Within SevenNet-l3i5 (machine-learned potential), orthorhombic Mo4Rh3Pt (Fmm2, No. 42) (remark: without LO-TO splitting) is found to have a highest zone-center phonon frequency of 200 cm-1.
trigonal AlBP2 (P3m1, No. 156) (+1% axial strain in the [1-100] direction) was studied in MS1, where its calculated band gap equals 1.0 eV.
anti-Ruddlesden-Popper Ca4Sb2O was studied in mTASK, where its calculated smallest direct gap equals 2.381 eV.
Within GGA-PBEsol, hexagonal KLaO2 (P63/mmc, No. 194) (remark: without LO-TO splitting) is found to have a highest zone-center phonon frequency of 433 cm-1.